DFT results

According to PBE, Ga4Al3InO12 (space group R3) has a ΔEf of -2.2 eV atom⁻¹.
At the RPBE level, SnGe2N4 (space group P21/m) (remark: doubtful: it includes the strain energy of another functional's geometry) shows a ΔEf of 0.3 eV atom⁻¹.
According to rev-vdW-DF2, Hf4ZrTi3S16 (space group P-3m1) (remark: doubtful: it includes the strain energy of another functional's geometry) has a ΔEf of -1.7 eV atom⁻¹.
At the AM05 level, Hf2ZrGeSi2N8 (space group C2) (remark: doubtful: it includes the strain energy of another functional's geometry) shows a ΔEf of -1.1 eV atom⁻¹.
At the optB88-vdW level, TaTe2 (tantalum ditelluride) (space group P63/mmc) (remark: doubtful: it includes the strain energy of another functional's geometry) shows a ΔEf of -0.3 eV atom⁻¹.
At the RPBE level, Ba2GeSe2Te2 (space group P21/m) (remark: doubtful: it includes the strain energy of another functional's geometry) shows a ΔEf of -1.2 eV atom⁻¹.
At the PBE+D3 level, AlGa3Sb4 (space group P-43m) shows a ΔEf of -0.2 eV atom⁻¹.
According to PBEsol, Ba2CaHf2ZrO9 (space group Amm2) has a ΔEf of -3.6 eV atom⁻¹.
At the r²SCAN+D3(BJ) level, Sn2GeSe6 (space group C2/m) (remark: doubtful: it includes the strain energy of another functional's geometry) shows a ΔEf of -0.3 eV atom⁻¹.
According to PET-MAD-S 1.6+D3(BJ) (machine-learned potential), RbLaF4 (space group R-3m) has a ΔEf of -4.0 eV atom⁻¹.
At the r²SCAN+rVV10 level, AlGaMgO4 (space group Imma) shows a ΔEf of -2.9 eV atom⁻¹.
According to rVV10, PdTaNbSe6 (space group Cm) (remark: doubtful: it includes the strain energy of another functional's geometry) has a ΔEf of -0.6 eV atom⁻¹.